DFT results

With PET-OMAD-S (machine-learned potential), we obtain for Mo2GaC (space group P-6m2) a GH of 117.7 GPa, a Hill-averaged Young's modulus of 298.2 GPa, a relative total energy (R3m phase taken as zero) of 24.65 meV per atom, a Poisson's ratio (Hill) of 0.266, a longitudinal wave velocity of the polycrystalline aggregate of 6.446 km s⁻¹ and a transverse elastic wave velocity in the polycrystal of 3.637 km s⁻¹.